Calculated properties

ZrSi₂ (zirconium disilicide) (Cmcm, #63), Ge replacing Zr / DFT (r2SCAN) (remark: not checked against measurements) / formation energy above that of the most favorable Ge site, at the Zr-rich extreme where the formation energy of a native defect falls to zero: 4.89 eV / formation energy above that of the most favorable Ge site, at the Si-rich extreme where the formation energy of a native defect falls to zero: 0.19 eV / defect formation energy relative to the lowest-energy Ge site, with chemical potentials halfway between their extremes: 2.54 eV
c-silicon, H in an interstitial position neighboring the vacancy, most stable configuration of each charge state / hybrid DFT (HSE06) (remark: the spin is unsure) / relaxation volume in charge state -1 with the Fermi level at the valence band maximum: -7.7 Å³ / V_rel (q = -1, EF = CBM): -4.9 Å³ / sensitivity of the defect formation energy to biaxial tensile strain in the (001) plane, charge state -1, electron chemical potential at the VBM: 59 meV/% / strain sensitivity of the defect formation energy under [110] uniaxial tensile stress, signed minimum over orientations (q = -1, Fermi level at VBM): -1 meV/% / upper limit over orientations of the formation energy vs. tensile strain slope, uniaxial stress along [110], charge -1, Fermi energy at the valence band edge: 56 meV/%
bare Ru(0001), full inhibitor layer of N,N-dimethylaniline (bound by PhNMe2 → C8H10N* + ½ H2), 1.57 nm² cell, 1.9 molecules per nm² / r2SCAN+rVV10 / work function: 2.98 eV
bixbyite In2O3 (Ia-3), Zn on In's site next to a vacancy of In, charge -1, spin 1/2, on the In site with 6 O at a mean 2.18 Å and the In site with 6 O at a mean 2.19 Å, about C1 symmetry, nucleus: In with 6 O at 2.11 to 2.47 Å, 2.47 Å from the atom with the most spin / r2SCAN on HSE06 geometries (remark: the isotropic part lacks core polarization) / isotropic hyperfine coupling constant a_iso for ¹¹⁵In: -39.9 MHz / axial hyperfine parameter b for indium-115 (with A∥ = a + 2b): 0.43 MHz
CH₂NH adsorbate on NbSi₂(101̄2), Si-terminated / r2SCAN+rVV10//rev-vdW-DF2 (remark: the same calculation in rev-vdW-DF2 missed its lab check) / ΔE_ads (negative for stable adsorption): -2.09 eV / formation energy E_f with respect to gaseous CH₄, NH₃ and H₂: 0.59 eV
missing N atom near the interface of an Al₂O₃ film on GaN(0001), 0.9 Å into GaN from interface 2, N-face GaN (0001̄) / Al₂O₃, mixed 1 Al, 3 Ga coordination / hybrid DFT (HSE06) (remark: one site in one model; one charge is only metastable; this method missed its lab check) / vertical charge transition level above the GaN VBM (charge +1 → 0): 3.91 eV / relaxation energy after the vertical transition from charge +1 to 0: 0.48 eV / vertical charge transition level above the GaN VBM (charge 0 → +1): 2.71 eV / relaxation energy after the vertical transition from charge 0 to +1: 0.72 eV / mass-weighted atomic displacement on charge capture or emission, ΔQ (+1/0): 2.5 amu^½ Å
AlH(CH₃)I* dissociation to AlH(CH₃)* + I* on the (110) face of the γ phase of TiAl, Al-terminated / harmonic transition-state theory on rev-vdW-DF2 (remark: this method missed its lab check on barriers) / lg(k_fwd/s⁻¹) at 200 °C: 11.8 / lg(k_fwd/s⁻¹) at 300 °C: 11.9 / lg(k_fwd/s⁻¹) at 400 °C: 12.0 / log10 of the reverse rate constant in s⁻¹ at 300 °C, per site at unit coverages: 11.9 / log10 γ at 300 °C, γ = reaction probability per gas-surface collision: 0.0
initially clean Cu(111) after adsorption of 4.6 Br atoms per nm², A = 0.66 nm² per surface cell / rev-vdW-DF2//r2SCAN+rVV10 (remark: r2SCAN+rVV10 missed its lab check on level shifts) / work function: 5.12 eV / work function change upon surface modification: 0.06 eV
layered perovskite Sr₂TiO₄ (Ruddlesden-Popper) with 2 La in place of Sr and 2 Sc in place of Ti for every 4 formula units, lowest arrangement found, stress-free, space group Pc, the ideal Ruddlesden-Popper cell's axes a ≤ b / DFT (PBEsol) (remark: not checked against measurements) / lattice constant a: 3.967 Å / length of lattice vector b: 3.967 Å / unit-cell dimension c: 12.421 Å / V/f.u.: 97.74 Å³ / average bond angle at anions shared by neighboring octahedra: 170.8 deg / largest departure of a unit-cell angle from 90°: 0.4 deg
oxygen interstitial (O_i) in low-density amorphous InGaZnO₄, density 5.24 g/cc, charge -1, with O bonded to Ga at 1.86 Å, Zn at 2.12 Å, Ga at 2.15 Å / DFT (r2SCAN) (remark: a learned potential made the glass; a lower form of another sort isn't counted) / q_Bader of that O: -1.04 e
an isolated pair of neutral Cu and Kr atoms, lowest electronic state found, relative to the separate atoms / scalar-relativistic LDA (remark: not checked against measurements) / V(r = 0.6 Å): 931.1 eV / V(r = 0.7 Å): 537.9 eV / V(r = 0.8 Å): 302.2 eV / V(r = 0.9 Å): 176.7 eV / V(r = 1 Å): 107.5 eV / V(r = 1.1 Å): 67.24 eV
amorphous SiBCN with 8% H (modelled as Si28B24N54C8H10), one CO molecule, at one cell's lowest site, centred 2.71 Å from the nearest atom of the undisturbed glass, closest contact C to H 2.39 Å / r2SCAN on r2SCAN+rVV10 geometries (remark: not checked against measurements; the glass is a bond-switching model; for the intact gas, which may also react with the glass) / binding energy of the dissolved species in the host (free gas as zero, negative if bound): -0.01 eV